| formula | symmetry | case | method | remark | result |
|---|---|---|---|---|---|
| VWGe₂Si₂ | Amm2, orthorhombic | neutral vanadium on the W site, simulation box of 36 atoms | r2SCAN | - | mean outward relaxation of the nearest neighbours around the defect -0.029 angstrom; maximum displacement of a host atom from its unrelaxed position 0.041 angstrom |
| TiMoN | Imma, orthorhombic | - | r2SCAN | - | E_form -0.9 eV per atom |
| MgCaO₂ | R3̄m, rhombohedral | neutral O self-interstitial, simulation box of 28 atoms | PBEsol | - | maximum displacement of a host atom from its unrelaxed position 0.822 angstrom |
| CsGdCdTe3 | Cmcm | neutral Te interstitial, 36-atom cell | r2SCAN | doubtful | cell spin magnetic moment 42 μB |
| hafnium disulfide | P6₃mc, hexagonal | neutral interstitial H, simulation box of 24 atoms | PBE+D3(BJ) | - | maximum displacement of a host atom from its unrelaxed position 0.101 angstrom |
| Ni2HgSi | P4/mmm | - | SevenNet-l3i5 (machine-learned potential) | - | E_form -0.2 eV per atom |
| Hf₂TaC₃ | P3̄m1, trigonal | - | r2SCAN | - | electronic DOS in a window of about ±0.2 eV centered on the Fermi energy 0.208 states/eV per atom |
| HfSSe | P21/m | sheet, 2 layers | PW91 | - | calculated minimum direct energy gap 0.840 eV |
| Mo6C5 | C2/m | B substituting for C (site 2 of 3), 1 in 15 | r2SCAN | - | electronic DOS in a window of about ±0.4 eV centered on the Fermi energy 0.550 states/eV per atom |
| Ta₂VN₃ | P6̄, hexagonal | - | LDA | doubtful: it includes the strain energy of another functional's geometry | E_form -1.7 eV per atom |
| VSiC₂ | P3m1, trigonal | (112̄0) slab, thickness t = 7.8 Å | PBEsol | - | electronic DOS in a window of about ±0.2 eV centered on the Fermi energy 0.356 states/eV per atom |
| TiMoS4 | P-6m2 | neutral Mo-on-S antisite (next to 3 Mo), 24-atom cell | optB88-vdW | - | electronic DOS in a window of about ±0.4 eV centered on the Fermi energy 0.506 states/eV per atom |